Simulation summary

## strontium zinc antimonide (SrZnSb2) (No. 129), strontium-site yttrium (YSr), 1 in every 8 substituted
r2SCAN results
remark: doubtful
density of states N(E) averaged over approximately EF ± 0.4 eV: 0.172 states/eV per atom

## C2 N3 Nb4 W1 (No. 156), carbon-site silicon (SiC) (site 2 of 2), 25% Si-doped
LDA results
density of states N(E) averaged over approximately EF ± 0.4 eV: 0.353 states/eV per atom

## nickel antimonide (Ni3Sb) (No. 223), antimony-site lead (PbSb), 1 in every 8 substituted
r²SCAN+SOC results
density of states N(E) averaged over approximately EF ± 0.4 eV: 1.152 states/eV per atom

## Pt3CuAl6 intermetallic (No. 156)
LDA results
density of states N(E) averaged over approximately EF ± 0.4 eV: 0.186 states/eV per atom

## LaY3Pd12 intermetallic (No. 123), neutral lanthanum on the yttrium site (LaY) (site 1 of 2), 32-atom host supercell
r2SCAN results
density of states N(E) averaged over approximately EF ± 0.4 eV: 0.374 states/eV per atom

## ScHfZr2 intermetallic (No. 62)
MS-PBEl results
density of states N(E) averaged over approximately EF ± 0.4 eV: 0.967 states/eV per atom

## Pd3Cd (P63/mmc)
PBEsol results
density of states N(E) averaged over approximately EF ± 0.4 eV: 0.868 states/eV per atom
polycrystalline shear modulus in the Voigt-Reuss-Hill approximation: 43.22 GPa
aggregate Young's modulus Y (VRH): 119.3 GPa
elastic constant C11: 227.6 GPa
elastic constant C12: 152.5 GPa
elastic constant C13: 116.3 GPa

## nickel selenide (Ni2Se3) (No. 167)
LDA results
density of states N(E) averaged over approximately EF ± 0.4 eV: 0.592 states/eV per atom

## NbV2Ga2 intermetallic (No. 12)
r2SCAN results
density of states N(E) averaged over approximately EF ± 0.4 eV: 0.599 states/eV per atom

## lead oxide (PbO2) (No. 62), lead-site tin (SnPb), 1 in every 8 substituted
LDA results
density of states N(E) averaged over approximately EF ± 0.4 eV: 0.470 states/eV per atom

## Ba2YAg3Bi4 intermetallic (No. 115), neutral yttrium on the barium site (YBa), 30-atom host supercell
PBEsol results
density of states N(E) averaged over approximately EF ± 0.4 eV: 0.453 states/eV per atom

## γ-TiAl, aluminum-site zirconium (ZrAl), 1 in every 16 substituted
PBEsol results
density of states N(E) averaged over approximately EF ± 0.4 eV: 0.912 states/eV per atom

## Mg14NbCu intermetallic (No. 187), neutral hydrogen in an interstitial position (H(i)), 48-atom host supercell
HSE06 results
density of states N(E) averaged over approximately EF ± 0.4 eV: 0.384 states/eV per atom

## hafnium tantalum molybdenum carbide (Hf2Ta5MoC6) (No. 1), neutral hafnium vacancy (VHf) (site 1 of 2), 28-atom host supercell
PBEsol results
density of states N(E) averaged over approximately EF ± 0.4 eV: 0.369 states/eV per atom

## Hf2PtAl2 intermetallic (No. 127), neutral platinum self-interstitial (Pt(i)), 40-atom host supercell
LAK results
density of states N(E) averaged over approximately EF ± 0.4 eV: 0.282 states/eV per atom

## Hf4 S8 Te2 Zr1 (No. 156), sulfur-site arsenic (AsS) (site 2 of 8), 1 in every 24 substituted
rev-vdW-DF2 results
density of states N(E) averaged over approximately EF ± 0.4 eV: 0.221 states/eV per atom

## calcium rhodium phosphide (Ca2Rh3P) (No. 166), neutral calcium vacancy (VCa), 24-atom host supercell
HSE12s results
density of states N(E) averaged over approximately EF ± 0.4 eV: 0.344 states/eV per atom

## FeIr3 (Pm-3m)
TM results
density of states N(E) averaged over approximately EF ± 0.4 eV: 1.109 states/eV per atom
spin polarization ratio near the Fermi energy: 25.60 %

## Nb3Cu intermetallic (No. 129), neutral oxygen in an interstitial position (O(i)), 32-atom host supercell
PBEsol results
density of states N(E) averaged over approximately EF ± 0.4 eV: 0.754 states/eV per atom

## Zr3Zn3N (Fd-3m)
rev-vdW-DF2 results
density of states N(E) averaged over approximately EF ± 0.4 eV: 0.666 states/eV per atom

## S5 Te1 Ti3 (No. 156), tellurium-site antimony (SbTe), 1 in every 4 substituted
GFN1-xTB (tight binding) results
remark: doubtful: it relaxed to a cell whose proportions differ from the given one's by over 8%
density of states N(E) averaged over approximately EF ± 0.4 eV: 1.272 states/eV per atom

## Ba4Mg2RhCu intermetallic (No. 187), neutral rhodium on the magnesium site (RhMg) (next to 3 Cu), 32-atom host supercell
vdW-DF2 results
density of states N(E) averaged over approximately EF ± 0.4 eV: 0.821 states/eV per atom

## PtNi4CuAl6 intermetallic (No. 99), neutral nickel vacancy (VNi) (site 1 of 4), 24-atom host supercell
PBEsol results
density of states N(E) averaged over approximately EF ± 0.4 eV: 0.358 states/eV per atom

## tantalum aluminum boride (Ta4AlB10) (No. 191), tantalum-site titanium (TiTa) (site 1 of 2), 6.25% Ti-doped
PBEsol results
density of states N(E) averaged over approximately EF ± 0.4 eV: 0.250 states/eV per atom

## tantalum tungsten molybdenum nitride (Ta2WMoN4) (No. 10)
r²SCAN+SOC results
density of states N(E) averaged over approximately EF ± 0.4 eV: 0.380 states/eV per atom

## iridium oxide (IrO2) (No. 136), oxygen-site carbon (CO), 12.5% C-doped
PBEsol results
density of states N(E) averaged over approximately EF ± 0.4 eV: 0.440 states/eV per atom

## IrAl6Si2 (P31m)
v2-sregTM results
remark: doubtful
density of states N(E) averaged over approximately EF ± 0.4 eV: 0.263 states/eV per atom

## francium copper fluoride (Fr2CuF6) (No. 225), copper-site zinc (ZnCu), 1 in every 4 substituted
r²SCAN+rVV10 results
remark: doubtful: the cells may differ in a second way, such as a distortion that only some of them made, so their differences needn't come from the stated change
density of states N(E) averaged over approximately EF ± 0.4 eV: 0.263 states/eV per atom
spin polarization ratio near the Fermi energy: 95.86 %

## ordered Nb3Al0.5Ga0.5 (No. 200)
PBEsol results
density of states N(E) averaged over approximately EF ± 0.4 eV: 1.254 states/eV per atom
energy of mixing ΔE_mix (reference states: Nb3Al and Nb3Ga, both in space group Pm-3n): -3.381 meV per atom

## LaIrIn4 intermetallic (No. 51), neutral lanthanum vacancy (VLa), 24-atom host supercell
HSE06 results
remark: doubtful: the average over energy may be far from the value at the Fermi level itself, and can even change the other way
density of states N(E) averaged over approximately EF ± 0.4 eV: 0.251 states/eV per atom

## Mg3Ag3Zn2 intermetallic (No. 2), silver-site palladium (PdAg) (8-fold site), 1 in every 12 substituted
r2SCAN results
density of states N(E) averaged over approximately EF ± 0.4 eV: 0.255 states/eV per atom

## ordered ZrIn0.5Al0.5 (No. 119), indium-site cadmium (CdIn), 20% Cd-doped
r2SCAN results
density of states N(E) averaged over approximately EF ± 0.4 eV: 0.641 states/eV per atom